{"formula": "Mo4S5Te3", "sg": "Pm", "xc": "PET-MAD-S 1.6+D3(BJ) (machine-learned potential)", "bulk modulus [GPa]": 45}
{"formula": "LuYOsAg", "sg": "F-43m, No. 216", "xc": "DFT (PBEsol)", "remark": "without LO-TO splitting", "top optical phonon [cm-1]": 178}
{"formula": "TiVO4(100) slab", "sg": "P-421m, No. 113", "case": "4.6 Å film", "xc": "MACE-MPA-0 (machine-learned potential)", "surface energy [J/m2]": 0.7}
{"formula": "SrHfCO", "sg": "R3m, No. 160", "xc": "DFT (PBE)", "lattice constant a [Å]": 3.429, "lattice constant c [Å]": 17.88}
{"formula": "Al5In2GaAs8", "sg": "I-4m2, No. 119", "xc": "HSE06@PBE", "calculated band gap [eV]": 1.7}
{"formula": "MgZnSiO4", "sg": "I212121, No. 24", "xc": "PBE+D3", "calculated widest gap near the Fermi level [eV]": 3.526, "calculated gap between filled and empty levels [eV]": 3.526}
{"formula": "anosovite-type Ta3N5(001) slab", "case": "10.2 Å film", "xc": "RPBE", "electron affinity [eV]": 3.3}
{"formula": "ordered GaP0.5As0.5(11-20) slab", "sg": "P3m1, No. 156", "case": "5.9 Å film", "expt.": "GaP0.5As0.5 (alloy, F-43m): smallest direct gap 2.04 eV (polycrystal, 1e+17 carriers per cm³, 300 K, electroreflectance)", "xc": "DFT (PBE)", "calculated smallest direct gap [eV]": 1.375}
{"formula": "YAlGe", "sg": "Cmcm, No. 63", "xc": "DFT (LDA)", "density of states within about 0.2 eV of the Fermi level [states/eV per atom]": 0.278}
{"formula": "In3PAs2(010) slab", "sg": "Imm2, No. 44", "case": "6.4 Å film", "xc": "DFT (PBEsol)", "ionization energy [eV]": 5.0}
{"formula": "In3Al3N4P2", "sg": "P3m1, No. 156", "case": "neutral indium vacancy (site 2 of 3), 36-atom cell", "xc": "DFT (r2SCAN)", "density of states within about 0.4 eV of the Fermi level [states/eV per atom]": 0.108}
{"formula": "Ba6SiGeI4(010) slab", "sg": "Fdd2, No. 43", "case": "3.6 Å film", "xc": "HSE06@PBE", "ionization energy [eV]": 2.8}
{"formula": "Sb4SeTe5", "sg": "P1", "case": "neutral Te-on-Sb antisite (site 3 of 4), 30-atom cell, from the pure elements", "xc": "DFT (PBE)", "defect formation energy [eV]": 0.9}
{"formula": "Tl2TiF6", "sg": "P-3m1", "xc": "DFT (LDA)", "calculated band gap [eV]": 3.5}
{"formula": "AlN", "case": "neutral N vacancy in a sheet, 32-atom cell", "xc": "HSE06+D3(BJ)", "remark": "doubtful", "calculated widest gap near the Fermi level [eV]": 3.309}
{"formula": "CoCrSi2(001) slab", "sg": "P21, No. 4", "case": "9.0 Å film", "xc": "DFT (r2SCAN)", "work function [eV]": 3.9}